Computed values

MACE-MPA-0 (machine-learned potential) predicts that Mn3AuN (P-4m2, no. 115) ((110)-plane biaxial strain: +3%) has a strain energy E_s of 16.96 meV atom⁻¹ and an average in-plane stress (tensile positive) of 6.915 GPa. PBEsol+D3(BJ) predicts that Au2CdSnS4 (I-42m) has a ΔE_f of -0.24 eV per atom. HSE06 predicts that Co2PdSi2 (P4/mbm, no. 127) has an average DOS within approximately ±0.2 eV of the Fermi level of 0.336 states/eV per atom. MACE-MPA-0+D3(BJ) (machine-learned potential) gives Ca3Al2O6 (I4/mmm, no. 139) an elastic stiffness coefficient c44 of 81.56 GPa and a Poisson's ratio ν_H in the Hill approximation of 0.260. optB88-vdW predicts that CrPt5 (P4/mmm, no. 123) has a calculated bandgap energy of 0.00 eV. evGW0@PBEsol gives BaWO4 (I41/amd, no. 141) a calculated lowest direct band-gap energy E_dir of 7.459 eV. rVV10 predicts that C3H9ClSi (P21/m, no. 11) (external pressure of 1 GPa) (remark: doubtful) has a hole effective mass (harmonic mean over directions) of 1.662 mₑ. Experiment gives unstrained BaPb3 (Mg3In type, R-3m) a density of 9.62 g/cm³ (single crystal, X-ray density, single-crystal X-ray diffraction). Experiment gives unstrained BaPb3 (hR9, R-3m) a = 7.287, c = 25.77 Å. r2SCAN predicts that BaPb3 (R-3m, no. 166) (+1.5% axial strain in the [0001] direction) has an a-axis lattice constant of 7.364 Å, a c of 26.50 Å, a density of 9.115 g/cm³, a mean nearest-neighbor separation of 3.382 Å, a shortest Ba–neighbor distance in the first coordination shell of 3.682 Å and a maximum distance from Ba to its first-shell neighbors of 3.784 Å.